Simulation summary

TiW$_{6}$Al (R$\bar{3}$m)
functional: DFT-PBEsol
near-Fermi-level density of states (DOS, window half-width ≈ 0.2 eV): 0.743 states/eV per atom
arithmetic mean of the Voigt and Reuss shear moduli: 93.32 GPa
Hill-averaged Young's modulus: 250.2 GPa
C$_{11}$: 403.4 GPa
C$_{12}$: 205.5 GPa
C$_{13}$: 177.2 GPa

MgHg2S3 (P-3m1)
functional: SCAN+rVV10
remark: doubtful: the average over energy may be far from the value at the Fermi level itself, and can even change the other way
near-Fermi-level density of states (DOS, window half-width ≈ 0.2 eV): 0.299 states/eV per atom

PbZn$_{4}$S$_{3}$Te$_{2}$ (I4/mmm), keeping the PbCd$_{4}$S$_{3}$Te$_{2}$ lattice
functional: WC
near-Fermi-level density of states (DOS, window half-width ≈ 0.2 eV): 0.208 states/eV per atom

MgVBr6 (R-3), +3% biaxial strain in the (0001) plane, other dimensions held
functional: DFT-r2SCAN
near-Fermi-level density of states (DOS, window half-width ≈ 0.2 eV): 0.547 states/eV per atom
degree of spin polarisation around E$_{F}$: 99.78 %
maximum atom-resolved spin moment: 1.410 μ_B
strain energy: 7.910 meV per atom
mean in-plane stress (negative in compression): 1.451 GPa

Sc2IrAgAl4 intermetallic (Amm2), biaxially strained by -1.5% in the (010) plane, cell otherwise fixed
functional: DFT-PBEsol
near-Fermi-level density of states (DOS, window half-width ≈ 0.2 eV): 0.456 states/eV per atom
strain energy: 6.502 meV per atom
mean in-plane stress (negative in compression): -4.024 GPa

anti-CdCl2-type Y$_{2}$C, (10$\bar{1}$0)-plane biaxial strain: +1.5%
functional: DFT-r2SCAN
near-Fermi-level density of states (DOS, window half-width ≈ 0.2 eV): 0.767 states/eV per atom
⟨v$_{F}$⟩: 2.302 10⁵ m/s
strain energy: 4.289 meV per atom
mean in-plane stress (negative in compression): 1.958 GPa

MnIr$_{2}$Zn (Fm$\bar{3}$m)
functional: DFT-PBEsol
remark: not the ground state
near-Fermi-level density of states (DOS, window half-width ≈ 0.2 eV): 0.672 states/eV per atom
⟨v$_{F}$⟩: 2.780 10⁵ m/s
degree of spin polarisation around E$_{F}$: 88.76 %
arithmetic mean of the Voigt and Reuss shear moduli: 89.01 GPa
Hill-averaged Young's modulus: 239.8 GPa
C$_{11}$: 304.6 GPa

CoNi$_{2}$Pd (P4/mmm)
functional: DFT-PBEsol
near-Fermi-level density of states (DOS, window half-width ≈ 0.2 eV): 1.119 states/eV per atom
⟨v$_{F}$⟩: 3.059 10⁵ m/s
degree of spin polarisation around E$_{F}$: -65.68 %
arithmetic mean of the Voigt and Reuss shear moduli: 94.79 GPa
Hill-averaged Young's modulus: 248.8 GPa
C$_{11}$: 381.9 GPa

Ag$_{2}$Pd$_{3}$Sn (C2/m)
functional: DFT-r2SCAN
near-Fermi-level density of states (DOS, window half-width ≈ 0.2 eV): 0.314 states/eV per atom

AgInSe$_{2}$ (R$\bar{3}$m), under +1.2% shear between [0001] and [11$\bar{2}$0]
functional: DFT-r2SCAN
near-Fermi-level density of states (DOS, window half-width ≈ 0.2 eV): 0.187 states/eV per atom
⟨v$_{F}$⟩: 3.423 10⁵ m/s
strain energy: -0.198 meV per atom
τ$_{shear}$: -0.149 GPa

Ag$_{7}$Cu (P4/mmm), biaxially strained by +2% in the (110) plane, cell otherwise fixed
functional: DFT-PBEsol
near-Fermi-level density of states (DOS, window half-width ≈ 0.2 eV): 0.284 states/eV per atom
strain energy: 9.238 meV per atom
mean in-plane stress (negative in compression): 4.687 GPa

RuB (P$\bar{6}$m2), under 3 GPa
functional: rSCAN
near-Fermi-level density of states (DOS, window half-width ≈ 0.2 eV): 0.265 states/eV per atom
⟨v$_{F}$⟩: 6.946 10⁵ m/s